First-principles data

[transition-state theory on HSE06-D3(BJ)//r2SCAN+rVV10] amorphous SiO2 with 4.1 OH/nm², reaction O-[C5H13O2Si]* + MoF6 → O-MoF5* + [C5H13O2Si]F at a full inhibitor layer of trimethoxy(propyl)silane (bound by Si(nPr)(OMe)3 + H* → SiC5H13O2* + CH4O; 2.8 per nm²), supercell area 1.45 nm², p_gas = 10 Pa (remark: not checked against measurements; an unconfirmed saddle; one patch of a glass that a learned potential made; the slab has a lower form; with estimated vibrations): log10 of the net rate per site in s⁻¹, ignoring competing reactions (250 °C) = -13.7, log10 of the net rate per site in s⁻¹, ignoring competing reactions (400 °C) = -10.4, log10 of the net rate per site in s⁻¹, ignoring competing reactions (550 °C) = -8.3